Computed values

crystal & space group & case & functional & remark & result & measured \\
\hline
PtNi$_3$Ti$_2$Si$_2$ & Pm & - & SevenNet-l3i5 (machine-learned potential) & - & bulk modulus K 174 GPa & - \\
PbHgS2 & R3m & - & PBE+D3(BJ) & - & E$_{form}$ -0.3 eV per atom & - \\
cubic PbTiO3 & Pm-3m & started as Pmmm & PBEsol & - & energy relative to the P4mm phase 15.93 meV/atom & - \\
Ba2LaIrO6 & R-3 & -1.2% biaxial strain in the (0001) plane & HSE06 & - & max. atomic spin moment m$_s$ 1.289 μB & - \\
Se$_5$S & P1 & -2% uniaxial deformation along [001] & LDA & - & atomic volume 22 Å³/atom & - \\
Ru3AuAlB7 & Pm & -1% biaxial strain in the (001) plane & PET-MAD-S 1.6 (machine-learned potential) & - & energy difference ΔE with respect to the unstrained lattice 0.473 meV/atom; mean biaxial stress (tension positive) -2.886 GPa & - \\
CrFeNi$_2$ & Pmmm & -1.6% equibiaxial strain in (001) & PBE & - & density of states N(E) averaged over approximately E$_F$ ± 0.4 eV 1.068 states/eV per atom; max. atomic spin moment m$_s$ 2.481 μB; energy difference ΔE with respect to the unstrained lattice 8.143 meV/atom; mean biaxial stress (tension positive) -6.868 GPa & - \\
MgHgZn$_2$S$_4$ & P3m1 & - & PBE & - & E$_{form}$ -0.8 eV per atom & - \\
ordered In$_{0.5}$Ga$_{0.5}$P & P3m1 & - & PET-MAD-S 1.6 (machine-learned potential) & - & minimum optical phonon frequency ω$_{min}$ at the Γ point (imaginary modes negative) 66.21 cm^-1 & - \\
Cs$_2$Au$_2$Br$_5$Cl & Fmm2 & - & PBE & - & E$_{form}$ -1.0 eV per atom & - \\
NaNbO2 & P63/mmc & - & PW91 & doubtful: it includes the strain energy of another functional's geometry & energy relative to the P3m1 phase -570.2 meV/atom & - \\
Al4PBi2Sb & Pmm2 & - & rev-vdW-DF2 & doubtful: the gap is so narrow that the bands may be inverted & harmonic mean of the directional hole effective masses 0.071 m_0 & - \\
PbSbS$_2$Br & C2/m & -1% uniaxial deformation along [100] & r²SCAN+rVV10 & - & electron band mass 0.35 m_0 & - \\
Ga$_5$AlP$_6$ & Cm & uniaxial strain ∥ [010]: -3%, transverse dimensions constant & PBE+D3 & - & harmonic mean of the directional hole effective masses 0.240 m_0 & - \\
Mn$_2$Nb$_2$O$_7$ & Fd$\bar{3}$m & - & PBE+U & - & lattice parameter a 10.40 Å & - \\
ZrTi$_2$PdSi$_4$ & Pm & -1.5% uniaxial deformation along [010] & PBEsol & - & first-shell Ti bond distance (max.) 2.844 Å; average lateral strain 0.627 % & - \\
TlNiAsO$_4$ & C2/c & - & PBE+U & - & E$_{form}$ -1.5 eV per atom & - \\
In$_2$AsN & P$\bar{4}$m2 & -3% biaxial (001) strain at constant perpendicular cell length & PET-MAD-S 1.6 (machine-learned potential) & - & energy difference ΔE with respect to the unstrained lattice 24.83 meV/atom; mean biaxial stress (tension positive) -6.596 GPa & - \\
PZT 50/50 (Pb$_2$ZrTiO$_6$) & Pmm2 & - & LDA & - & atomic volume 13 Å³/atom & - \\
PbF2 & P41212 & - & PBEsol & - & density 7.605 g/cm3; average distance from each atom to its closest neighbor 2.324 Å; lattice parameter a 5.166 Å; average Pb-site bond length (4 nearest neighbors) 2.365 Å & PbF2 (phase not stated): density 8.44 g/cm³ (298 K) \\
LaZnSbS & P4/nmm & -3% biaxial strain in the (100) plane & PBE & - & energy difference ΔE with respect to the unstrained lattice 5.786 meV/atom; mean biaxial stress (tension positive) -1.157 GPa & - \\
alpha-cadmium sulfate & - & +3% biaxial (001) strain at constant perpendicular cell length & PET-OMAD-S (machine-learned potential) & without LO-TO splitting & top zone-centre optical mode 1091 cm^-1 & - \\
ZrGeSi$_2$O$_8$ & C2 & - & PBEsol & - & atomic volume 17 Å³/atom & - \\
PbGe$_2$SnTe$_5$ & P3m1 & - & SCAN & doubtful: it includes the strain energy of another functional's geometry & E$_{form}$ -0.1 eV per atom & - \\